DFT results

OH-terminated amorphous SiO2 (4.1 OH/nm²), reaction O-H* + Si2H6 → O-SiH3* + SiH4 (first ligand exchange), 1.45 nm² cell
functional: transition-state theory on HSE06-D3(BJ)//r2SCAN+rVV10
remark: r2SCAN+rVV10 missed its lab check on barriers; one patch of a glass that a learned potential made
lg(r/s⁻¹) per free surface site, gas → TS, 1 Torr, 100 °C: -15.6
lg(r/s⁻¹) per free surface site, gas → TS, 1 Torr, 200 °C: -12.0
lg(r/s⁻¹) per free surface site, gas → TS, 1 Torr, 300 °C: -9.6
lg(r/s⁻¹) per free surface site, gas → TS, 1 Torr, 400 °C: -8.0
common logarithm of the rate constant in s⁻¹ for the adsorbed reactant to cross the barrier at 100 °C: -13.3
common logarithm of the rate constant in s⁻¹ for the adsorbed reactant to cross the barrier at 200 °C: -8.1

(110)-oriented silicon in which every top surface atom carries one H atom, etch step (*Si)(*SiH)2SiH + H2O(g) → (*SiH)2SiH(OH) + *SiH (H2O breaking the Si-Si back bond), 1.25 nm² cell
functional: transition-state theory on HSE06-D3(BJ)//r2SCAN+rVV10 with a ωB97M-V cluster correction
remark: r2SCAN+rVV10 missed its lab check on barriers
common logarithm of the rate in s⁻¹ per empty site for crossing the barrier from the gas at 1 Torr and 25 °C: -21.9
common logarithm of the rate in s⁻¹ per empty site for crossing the barrier from the gas at 1 Torr and 250 °C: -11.4
common logarithm of the rate in s⁻¹ per empty site for crossing the barrier from the gas at 1 Torr and 600 °C: -5.7
log10 of the rate constant in s⁻¹ for passage from the adsorbed state through the TS at 25 °C: -15.6

otherwise hydrogen-terminated Si(001) 2x1 surface, reaction SiH2Cl2(g) → SiHCl2* + H* (dissociative adsorption) at the two atoms of one dimer (bare Ge and bare Ge), 2.36 nm² cell
functional: transition-state theory on HSE06-D3(BJ)//r2SCAN+rVV10
remark: r2SCAN+rVV10 missed its lab check on barriers
lg(r/s⁻¹) per free surface site, gas → TS, 1 Torr, 400 °C: 1.3
lg(r/s⁻¹) per free surface site, gas → TS, 1 Torr, 600 °C: 1.3
lg(r/s⁻¹) per free surface site, gas → TS, 1 Torr, 800 °C: 1.4
lg(r/s⁻¹) per free surface site, gas → TS, 1 Torr, 1000 °C: 1.5
common logarithm of the rate constant in s⁻¹ for the adsorbed reactant to cross the barrier at 400 °C: 8.5
common logarithm of the rate constant in s⁻¹ for the adsorbed reactant to cross the barrier at 600 °C: 9.3

F/NH-terminated β-Si3N4(0001) (6.0 F/nm², 6.0 NH/nm²), etch step (*N)2(*NH)SiF + HCl(g) → (*N)2SiClF···*NH2 (HCl adding across the Si-N back bond (to *NH)), 1.50 nm² cell
functional: transition-state theory on HSE06-D3(BJ)//r2SCAN+rVV10 with a ωB97M-V cluster correction
remark: r2SCAN+rVV10 missed its lab check on barriers
common logarithm of the rate in s⁻¹ per empty site for crossing the barrier from the gas at 1 Torr and 25 °C: -18.7
common logarithm of the rate in s⁻¹ per empty site for crossing the barrier from the gas at 1 Torr and 250 °C: -9.8
common logarithm of the rate in s⁻¹ per empty site for crossing the barrier from the gas at 1 Torr and 600 °C: -5.0
log10 of the rate constant in s⁻¹ for passage from the adsorbed state through the TS at 25 °C: -13.5
log10 of the rate constant in s⁻¹ for passage from the adsorbed state through the TS at 250 °C: -3.0

H/Ge(110), reaction Si3H8(g) + H* → SiH3* + Si2H6(g) (exchange with a surface group; the two bonds swap partners) at a surface Ge atom, 1.36 nm² cell
functional: transition-state theory on rev-vdW-DF2//r2SCAN+rVV10
remark: not checked against measurements; a lower path may exist
lg(r/s⁻¹) per free surface site, gas → TS, 1 Torr, 300 °C: -13.7
lg(r/s⁻¹) per free surface site, gas → TS, 1 Torr, 400 °C: -11.5
lg(r/s⁻¹) per free surface site, gas → TS, 1 Torr, 500 °C: -9.8
common logarithm of the rate constant in s⁻¹ for the adsorbed reactant to cross the barrier at 300 °C: -4.9
common logarithm of the rate constant in s⁻¹ for the adsorbed reactant to cross the barrier at 400 °C: -2.3
common logarithm of the rate constant in s⁻¹ for the adsorbed reactant to cross the barrier at 500 °C: -0.4